Simulation summary

Compound	Case	Theory	Remark	Result
otherwise clean Si(001)-2×1	reaction Br* + H* → HBr(g) (recombinative desorption) at facing atoms of two dimer rows (Si-Br and Ge-H), 2.36 nm² cell	r2SCAN+rVV10	this method missed its lab check on barriers; a state with two lone dangling bonds may have a lower, spin-polarized form; no saddle was found	activation energy E_a 2.37 eV
4H-SiC(11-20), otherwise H-terminated	reaction H(g) + CH3* → CH4(g) (abstraction by a radical) at a surface Si atom, H adsorbed on a neighbouring C atom, 1.07 nm² slab cell	HSE06-D3(BJ)//r2SCAN+rVV10	r2SCAN+rVV10 missed its lab check on barriers	forward reaction barrier from the adsorbed state 0.91 eV; apparent activation energy (TS relative to the separated reactants) 0.90 eV; reverse activation energy from the adsorbed products 1.96 eV; energetic span δE, max(E_j − E_i) with state j after state i, desorption included 0.91 eV